Calculated properties

crystal  theory  remark  result
amorphous silicon titanium oxide (Ti/(Si+Ti) = 0.07)  a learned potential  -  density (d) 2.211 g/cm³; number density 64.99 atoms/nm³; average coordination number of the cations 4.016
a-Ge–Si–Te–Se (18 at.% Ge, 9 at.% Si, 59.9 at.% Te and 13.1 at.% Se)  HSE06 hybrid DFT  a learned potential made the glass  calculated band gap Eg excluding band-tail states 1.51 eV
amorphous Sn77Al10In8Zn5 oxide  r2SCAN with HSE06's shift  a learned potential made the glass  calculated E_Tauc 2.39 eV; index of refraction at 633 nm 2.049
a-Ge–As–Sb–Se (14 at.% Ge, 11 at.% As, 5 at.% Sb and 70 at.% Se)  r2SCAN with HSE06's shift  a learned potential made the glass  index of refraction at 1550 nm 2.655